Calculations on the band of the O-H stretch of hydrogen-bonded OH bonded to Si (one mode per cell) at the reacting site after the step O-H* + Ir(EtCp)(cod) → O-Ir(cod)* + EtCpH (cod = 1,5-cyclooctadiene) on α-cristobalite SiO<sub>2</sub>(101) slab bearing 4.9 single silanols (≡Si-OH) per square nanometer of surface (A<sub>cell</sub> = 1.6 nm²) with DFT-PBEsol (remark: another conformer than in r2SCAN+rVV10; the product may have lower forms) yield a mean length of the stretching bonds of 0.997 Å.